Calculated properties

compound	space group	system	functional	remark	result
4H-carborundum	P63mc, No. 186	vanadium substituting for silicon paired with a fluorine interstitial	HSE06	-	complex binding energy (energy cost of separating the pair) for V_{Si} (q = +1) + F_{i} (q = +1) ⇌ (V_{Si}–F_{i}) (q = +2) 0.88 eV; complex binding energy (energy cost of separating the pair) for V_{Si} (q = 0) + F_{i} (q = +1) ⇌ (V_{Si}–F_{i}) (q = +1) 1.27 eV; complex binding energy (energy cost of separating the pair) for V_{Si} (q = +1) + F_{i} (q = -1) ⇌ (V_{Si}–F_{i}) (q = 0) 0.99 eV; complex binding energy (energy cost of separating the pair) for V_{Si} (q = 0) + F_{i} (q = -1) ⇌ (V_{Si}–F_{i}) (q = -1) 0.71 eV; complex binding energy (energy cost of separating the pair) for V_{Si} (q = -1) + F_{i} (q = -1) ⇌ (V_{Si}–F_{i}) (q = -2) 0.31 eV
bixbyite indium sesquioxide	-	magnesium substituting for indium paired with zinc substituting for indium	HSE06	-	trap level Et − Ev (-2/0) 1.73 eV; trap depth Ec − Et (-2/0) 0.88 eV
MnPdO4	C2/m	(100) surface, ending in 2 O over MnPd	r²SCAN+U+rVV10	-	outward relaxation of surface O atoms relative to the slab center 0.01 Å
cubic diamond (carbon)	-	vacancy paired with a hydrogen interstitial	HSE06	v_C–H_i(-3) may not be converged	total magnetisation (charge state -3) 0 μ_B
HgCd2O3	R-3m, No. 166	lithium substituting for mercury, in equilibrium with the phases into which the crystal would decompose	r²SCAN with HSE06 band edges	further charges may be stable	formation energy ΔEf with the Fermi level at the center of the bandgap 2.11 eV
ScF3 (scandium(III) fluoride)	P6/mmm, No. 191	(21-30) face, top layer a half layer of ScF, then F, from the bulk band edges	r²SCAN	-	electron affinity χ 3.59 eV
C-type yttrium(III) oxide	-	hydrogen interstitial	HSE06	-	metastable trap level Et − Ev (0/+1) 5.18 eV; metastable trap depth Ec − Et (0/+1) 0.47 eV; metastable trap level Et − Ev (-1/0) 1.79 eV; metastable trap depth Ec − Et (-1/0) 3.86 eV
antipovite (Cu5O2(PO4)2)	-	-	r²SCAN	-	magnetic moment per atom 0.00 μB per atom
La3CuGeS7	P63, No. 173	germanium-on-lanthanum antisite, in the growth that favours it most	r²SCAN with HSE06 band edges	-	formation energy E_f of the defect with charge +1 for a Fermi level at the top of the valence band 1.23 eV; formation energy E_f of the defect with charge 0 for a Fermi level at the top of the valence band 1.71 eV; formation energy E_f of the defect with charge -1 for a Fermi level at the top of the valence band 2.36 eV
Tb2SiCl2	P-3m1	Cl on Si's site, in the growth that favours it most	r²SCAN+rVV10 with HSE06 band edges	further charges may be stable; Its formation energy is below zero at every Fermi level, so either the crystal takes up this defect in bulk, or a competing phase that would limit it isn't listed	formation energy ΔEf with the Fermi level at the center of the bandgap -0.62 eV
W2O3(PO4)2	Pnma, No. 62	interstitial oxygen, in the growth that favours it most	r²SCAN with HSE06 band edges	-	formation energy ΔEf with the Fermi level at the center of the bandgap 2.02 eV
calcite-type nickelous carbonate(01-18)	-	top layer O, then NiCO	r²SCAN+U	-	sphere-integrated magnetic moment of the topmost nickel atoms 1.65 μ_B
Ba6IrN	C2/m, No. 12	-	r²SCAN+rVV10	-	overall nucleus-to-nucleus thickness of the 2D sheet 3.88 Å; centre-to-centre layer separation in the crystal 6.82 Å; min. interlayer contact length 4.71 Å
MnNi4(121)	I4/m, No. 87	top layer MnNi4, then MnNi4	r²SCAN	-	work function φ 4.75 eV
Ba2YbCu3O7(011)	Pmmm, No. 47	top layer a half layer of O, then O and Cu	r²SCAN	-	isotropic surface stress f (tensile positive) 1.8 N/m
HfGe2F8(201)	C2/m, No. 12	top layer Ge, then 2 F and F, from the bulk band edges	r²SCAN+rVV10	-	ionization potential 7.36 eV
Sr2Pd3Ge(10-11)	R-3m, No. 166	top layer a half layer of Pd, then Sr	r²SCAN	-	isotropic surface stress f (tensile positive) 1.5 N/m
β-gallia	-	indium substituting for gallium paired with zirconium substituting for gallium	HSE06	-	complex binding energy (energy cost of separating the pair) for Fermi level at the host's own trapped hole's level 0.00 eV; complex binding energy (energy cost of separating the pair) for EF = Ev + Eg/2 0.00 eV; complex binding energy (energy cost of separating the pair) for n-type limit, EF = Ec 0.00 eV; complex binding energy (energy cost of separating the pair) for neutral defects 0.00 eV
TcCl3 (technetium(III) chloride)	R-3m, No. 166	-	r²SCAN+rVV10	-	magnetic moment per atom 0.00 μB per atom
Sr6ScCr(BO3)6	R-3	-	r²SCAN+U	-	convex hull distance ΔE_hull 0.0 meV/atom; density ρ 4.25 g/cc
BeSnAsP	I212121	Sb on Sn's site	HSE06	-	trap level Et − Ev (0/+1) 1.08 eV; trap depth Ec − Et (0/+1) 0.30 eV; trap level Et − Ev (-1/0) 1.35 eV; trap depth Ec − Et (-1/0) 0.03 eV
cuprite dicopper oxide	-	Ar_{i} diffusion, net charge 0	HSE06	-	E_mig for 3D diffusion 0.13 eV
V3Sn(110)	Cmcm, No. 63	top layer Sn, then V	r²SCAN	-	isotropic surface stress f (tensile positive) 1.1 N/m
CaTa4O11	P6322	(10-10) surface, ending in 2 O over 2 O and 2 Ta, from the bulk band edges	r²SCAN	-	electron affinity χ 3.08 eV
CaCoSi2O6	C2/c	(110) surface, ending in O (out of SiO2) over SiO (out of SiO2) and O	r²SCAN+U	-	surface formation energy 1.04 J m-2
CrP4 (chromium tetraphosphide)	C2/c, No. 15	(001) face, top layer 2 P, then Cr, from the bulk band edges	r²SCAN	-	electron affinity χ 4.73 eV
CaNi5Si2(103)	Immm, No. 71	top layer Si, then 2 Ni	r²SCAN	-	isotropic surface stress f (tensile positive) 1.5 N/m
BaZn3(BO3)2F2(0001)	P-3, No. 147	top layer F, then Ba, from the bulk band edges	r²SCAN	-	electron affinity χ 1.25 eV
α-trilithium hexahydroaluminate(21-34)	-	top layer Li2H3, then Li2Al2H6, from the bulk band edges	HSE06	-	ionization potential 5.73 eV
CaF2	Pnma	Sc on Ca's site	r²SCAN with HSE06 band edges	-	photoluminescence linewidth at 300 K for recombination of a valence-band hole with the defect in charge state 0 0.85 eV
MgZn2O3	Imm2	Zn vacancy	r²SCAN with HSE06 band edges	-	trap level Et − Ev (-2/-1) 2.21 eV; trap depth Ec − Et (-2/-1) 1.00 eV
ordered W0.5Mo0.5S2	P-3m1, No. 164	tungsten-on-molybdenum antisite, in the growth that favours it most	r²SCAN+rVV10 with HSE06 band edges	-	formation energy ΔEf with the Fermi level at the center of the bandgap 0.03 eV